Simulation summary

We ran DFT-PBE on CdIn₃(0001) surface in P6₃/mmc, hexagonal (thickness t = 10.8 Å) and found that its average nearest-neighbor distance is 3.292 Å, its distance between the top and bottom atomic planes of the slab is 8.211 Å and its minimum distance between any two atoms is 3.266 Å.
We ran DFT-PBE on the Zr_Sb[0] defect in ordered ZrCoP₀.₅Sb₀.₅ in R3m, rhombohedral (supercell size: 24 atoms, reference: pure elements) and found that its defect formation energy is 3.60 eV.
We ran PBE+D3(BJ) on BiSbTe3 in C2/m and found that its atomic volume is 32.4 A^3/atom.
We ran DFT-PBEsol on a neutral Co interstitial in CoNi3Si8 in Pmmm (24-atom cell, from the pure elements) and found that its defect formation energy is -0.14 eV.